Simulation summary

TaNb5C3N3 (P-62m), 2 + 2 superlattice / rSCAN (remark: doubtful: it includes the strain energy of another functional's geometry) / formation energy -1.00 eV/atom
tetragonal SnPbGeSi (P-4m2), superlattice, 2/2 stacking / SevenNet-0 (machine-learned potential) / formation energy 0.27 eV/atom
monoclinic CsKPtC2 (P2/m), superlattice, 1/1 stacking / DFT-PBE (remark: doubtful: it includes the strain energy of another functional's geometry) / formation energy -0.14 eV/atom
tetragonal CeYCu4Si2Ge2 (P4mm), superlattice, 1/1 stacking / DFT-PBEsol / formation energy -0.59 eV/atom
ZrTiSiGe (P21), 2 + 2 superlattice / PW91 / formation energy -0.74 eV/atom
tetragonal HfZrAlAsTe2 (P-4m2), superlattice, 2/2 stacking / PET-OMat-S (machine-learned potential) / formation energy -0.77 eV/atom
LaGeSn (I-4m2) / DFT-PBE / formation energy -0.60 eV/atom
Cd2ZnSe3 (P3m1) / revPBE+D3(BJ) (remark: doubtful: it includes the strain energy of another functional's geometry) / formation energy -0.52 eV/atom